Calculated properties

| Crystal | Symmetry | Functional | Remark | Magnetic moment per atom [μB/atom] |
|---|---|---|---|---|
| InBi2O4F | I-4m2 | DFT (r2SCAN) | - | 0.00 |
| MnCd7Hg24Se32 | Cm | r2SCAN+rVV10 | the magnetic order is undecided | 0.08 |
| Mo2W5Ta5 | C2/m | DFT (r2SCAN) | - | 0.00 |
| RhBaAs | P213 | r2SCAN+rVV10 | - | 0.00 |
| NiTc3P4 | Pm | DFT (r2SCAN) | - | 0.00 |
| PrInO3 | Pnma | r2SCAN+rVV10 | 4f moments left out | 0.00 |
| InZn16Y2 | R3m | DFT (r2SCAN) | - | 0.00 |
| Ir2NaSi2 | I4/mmm | DFT (r2SCAN) | - | 0.00 |